Computed values

Compound  Theory  Remark  Result
I4/mmm molybdenum disilicide (001)/R-3m yttrium oxyfluoride (0001) stack  r²SCAN+rVV10  this method failed a lab check: work of separation  work of separation 0.319 J/m²
P63/mmc boron nitride (0001) grown on P42/mcm silver hexafluorotantalate (102)  r²SCAN+rVV10 with HSE06 band edges  -  valence offset (film less substrate) 1.73 eV; conduction offset (film less substrate) 2.05 eV